## BaGa3Si (No. 107), neutral native Ba interstitial, 45-atom supercell
r2SCAN results
electronic DOS in a window of about ±0.4 eV centered on the Fermi energy: 0.296 states/eV per atom

## Fe2CoAuN (No. 123)
r2SCAN results
electronic DOS in a window of about ±0.4 eV centered on the Fermi energy: 0.675 states/eV per atom
spin polarisation in the vicinity of the Fermi level: -76.27 %
highest spin magnetic moment among all atomic sites: 2.828 μ_B
energy relative to the composition-weighted average of Co3AuN and Fe3AuN in their Pm-3m forms: -6.794 meV/atom